First-principles data

[RPBE ΔSCF on r2SCAN+rVV10 geometries] Pt(111) with a quarter monolayer of O adsorbed at fcc hollows in a (2×2) pattern, C atom (in C9H9O3Ru; bonded to 2 H, C and Ru; C-C 1.43 Å, C-Ru 2.18 Å) of the adsorbed product of the step Ru(dmbd)(CO)3 → C9H9O3Ru* + H* (Ru(dmbd)(CO)3 dissociates at a C-H bond of one of the diene's methyls; dmbd = 2,3-dimethylbutadiene), adsorption density 0.94 nm⁻² (remark: not checked against measurements; the program warned about the relaxation's electronic state; the product may have lower forms): core-level C 1s binding-energy shift (relative to C bonded to 2 H, C and Ru in gaseous Ru(dmbd)(CO)3, after adding the adsorbate-free surface's work function) = -0.38 eV
[r2SCAN ΔSCF on r2SCAN+rVV10 geometries] clean m-ZrO₂(1̄11), C atom (in C4H9S; bonded to 2 H and 2 C; 2.5 Å above the adsorbate-free surface's top heavy atom) of reacted BuSH (split into C4H9S (on Zr) and H (on O)), adsorption density 0.75 nm⁻² (remark: not checked against measurements; other products may be lower): core-level C 1s binding-energy shift (relative to C bonded to 2 H and 2 C in gaseous BuSH, 1.52 and 1.53 Å from its heavy neighbours) = -0.81 eV, initial-state part of the C 1s shift (relative to C bonded to 2 H and 2 C in gaseous BuSH, 1.52 and 1.53 Å from its heavy neighbours) = 0.50 eV, final-state (screening) part of the C 1s shift (relative to C bonded to 2 H and 2 C in gaseous BuSH, 1.52 and 1.53 Å from its heavy neighbours) = -1.31 eV
[PBEsol ΔSCF on r2SCAN+rVV10 geometries] bare Ir(111), C atom (in C10H9Co2O4; bonded to C, and to 3 Ir of the surface) of reacted dicobalt hexacarbonyl tert-butylacetylene (split into C10H9Co2O4 (on Ir), 2 × CO (on Ir) and H (on Ir)), coverage 0.63 per nm² (remark: not checked against measurements; other products may be lower): core-level C 1s binding-energy shift (relative to C bonded to H, C and 2 Co in gaseous CCTBA, after adding the adsorbate-free surface's work function) = -0.36 eV
[HSE06 ΔSCF on r2SCAN+rVV10 geometries] hydroxylated (11̄02) surface of α-Al₂O₃ with OH coverages of 4.1 nm⁻² (terminal) and 4.1 nm⁻² (bridging), C atom (bonded to H and 2 C) of intact adsorbed acetylacetone (enol), adsorption density 0.82 nm⁻² (remark: not checked against measurements; at best metastable, as a reacted form is lower): core-level C 1s binding-energy shift (relative to C bonded to H and 2 C in gaseous Hacac) = -0.27 eV
[r2SCAN ΔSCF on r2SCAN+rVV10 geometries] clean m-HfO₂(001), C atom (bonded to O and Mo, and to O of the surface) of intact adsorbed Mo(CO)6, adsorption density 0.95 nm⁻² (remark: not checked against measurements; the surface is metastable, as it has a lower form; a bond of the surface opens): core-level C 1s binding-energy shift (relative to C bonded to O and Mo in gaseous hexacarbonylmolybdenum) = -0.81 eV, initial-state part of the C 1s shift (relative to C bonded to O and Mo in gaseous hexacarbonylmolybdenum) = 0.74 eV, final-state (screening) part of the C 1s shift (relative to C bonded to O and Mo in gaseous hexacarbonylmolybdenum) = -1.55 eV
[RPBE ΔSCF on r2SCAN+rVV10 geometries] pristine Mo(110), C atom (in C10H9Ni; bonded to H and 2 C, and to Mo of the surface; one of 3 alike) of reacted NiCp2 (split into C10H9Ni (on Mo) and H (on Mo)), adsorption density 0.89 nm⁻² (remark: not checked against measurements; other products may be lower): core-level C 1s binding-energy shift (relative to C bonded to 4 H in gaseous CH4, after adding the adsorbate-free surface's work function) = -2.52 eV
[HSE06 ΔSCF on r2SCAN+rVV10 geometries] (101)-oriented α-cristobalite SiO₂ with a single-silanol surface concentration of 4.9 × 10¹⁴ cm⁻², C atom (in C9H24HfN3; bonded to 3 H and N; one of 3 alike) of the adsorbed product of the step O-H* + Hf(NEtMe)4 → O-Hf(NEtMe)3* + HNEtMe, adsorption density 0.61 nm⁻² (remark: not checked against measurements; the product may have lower forms): core-level C 1s binding-energy shift (relative to C bonded to 3 H and N in gaseous Hf(NEtMe)4, a mean over 4 such atoms) = -0.24 eV
[HSE06 ΔSCF on r2SCAN+rVV10 geometries] clean (111) surface of Cu₂O, C atom (bonded to 3 C and Ru; one of 2 alike) of intact adsorbed Ru(EtCp)2, adsorption density 0.81 nm⁻² (remark: not checked against measurements; another termination may be more stable; the surface is metastable, as it has a lower form; less sure, as electrons probably drifted into a level that the hole pulls down): core-level C 1s binding-energy shift (relative to C bonded to 3 C and Ru in gaseous Ru(EtCp)2) = 0.33 eV
[HSE06 ΔSCF on r2SCAN+rVV10 geometries] clean Ge(100)-p(2×2) with buckled dimers, C atom (bonded to 3 H and C; one of 4 alike) of intact adsorbed SiH3(NiPr2), adsorption density 0.78 nm⁻² (remark: not checked against measurements): core-level C 1s binding-energy shift (relative to C bonded to 3 H and C in gaseous SiH3(NiPr2)) = -0.24 eV
[r2SCAN ΔSCF on r2SCAN+rVV10 geometries] non-crystalline Si₃N₄ with 4.3 F and 4.3 NH terminations per nm², C atom (bonded to 3 H and Ga; one of 3 alike) of intact adsorbed GaMe3, adsorption density 0.86 nm⁻² (remark: not checked against measurements; one small patch, and a learned potential made the glass; the surface is metastable, as it has a lower form): core-level C 1s binding-energy shift (relative to C bonded to 3 H and Ga in gaseous GaMe3) = -1.65 eV, initial-state part of the C 1s shift (relative to C bonded to 3 H and Ga in gaseous GaMe3) = -0.69 eV, final-state (screening) part of the C 1s shift (relative to C bonded to 3 H and Ga in gaseous GaMe3) = -0.96 eV
[PBEsol ΔSCF on r2SCAN+rVV10 geometries] NH/TiN(111) (1 ML, bulk-continuation N sites), C atom (in C6H18N3Zr; bonded to 3 H and N; one of 6 alike) of the adsorbed product of the step N-H* + Zr(NMe2)4 → N-Zr(NMe2)3* + HNMe2, adsorption density 1.08 nm⁻² (remark: not checked against measurements; an idealized termination; the product may have lower forms; the hole is probably overscreened in this small cell): core-level C 1s binding-energy shift (relative to C bonded to 3 H and N in gaseous Zr(NMe2)4, a mean over 8 such atoms, after adding the adsorbate-free surface's work function) = -2.28 eV
[PBEsol ΔSCF on r2SCAN+rVV10 geometries] hydroxylated hexagonal La₂O₃(0001) surface at a coverage of 10.0 OH nm⁻², C atom (in C6H17N2OZr; bonded to 3 H and C; one of 2 alike) of the adsorbed product of the step O-Zr(NEtMe)3* + H2O → O-Zr(NEtMe)2(OH)* + HNEtMe (earlier: Zr(NEtMe)4 binds at O-H and loses NEtMe as HNEtMe), adsorption density 0.83 nm⁻² (remark: not checked against measurements; one of several forms of this termination; the surface is metastable, as it has a lower form; the product may have lower forms; a little less sure, as it converged slowly): core-level C 1s binding-energy shift (relative to C bonded to 3 H and C in gaseous Zr(NEtMe)4) = -1.18 eV
[r2SCAN ΔSCF on r2SCAN+rVV10 geometries] pristine Rh(111), C atom (bonded to H, 2 C and Co; one of 3 alike) of intact adsorbed CoCp2, adsorption density 1.01 nm⁻² (remark: not checked against measurements; partly dissociated, with a bond stretched by over 18%; includes a rearrangement of the slab): core-level C 1s binding-energy shift (relative to C bonded to 4 H in gaseous CH4, after adding the adsorbate-free surface's work function) = -1.31 eV, initial-state part of the C 1s shift (relative to C bonded to 4 H in gaseous CH4, after adding the adsorbate-free surface's work function) = 2.57 eV, final-state (screening) part of the C 1s shift (relative to C bonded to 4 H in gaseous CH4, after adding the adsorbate-free surface's work function) = -3.88 eV
[PBEsol ΔSCF on r2SCAN+rVV10 geometries] bare cubic TaN(100), distorted, C atom (bonded to 2 H and 2 C; 2.7 Å above the adsorbate-free surface's top heavy atom) of intact adsorbed BuSH, coverage 0.65 per nm² (remark: not checked against measurements; the thin slab distorts; the surface is metastable, as it has a lower form; the slab is probably too thin, so it may be 0.4 eV off; the hole is probably overscreened in this small cell): core-level C 1s binding-energy shift (relative to C bonded to 2 H and 2 C in gaseous BuSH, 1.52 and 1.53 Å from its heavy neighbours, after adding the adsorbate-free surface's work function) = -1.28 eV
[PBEsol ΔSCF on r2SCAN+rVV10 geometries] chlorinated rutile TiO2(110), with 2.6 terminal Cl and 2.6 bridging Cl per nm², C atom (bonded to 3 H and C) of intact adsorbed EtOH, adsorption density 0.87 nm⁻² (remark: not checked against measurements): core-level C 1s binding-energy shift (relative to C bonded to 3 H and C in gaseous EtOH) = -0.04 eV
[HSE06 ΔSCF on r2SCAN+rVV10 geometries] GaAs(100)-(2×2), ending in As dimers with one H each, C atom (in C5H16NSi, which has no bond to the surface; bonded to 3 H and Si; C-Si 1.85 Å; one of 2 alike) of reacted SiMe3(NMe2) (turned into C5H16NSi (with H from the slab, with no bond to the surface)), coverage 0.78 per nm² (remark: not checked against measurements; other products may be lower): core-level C 1s binding-energy shift (relative to C bonded to 3 H and Si in gaseous SiMe3(NMe2)) = 0.13 eV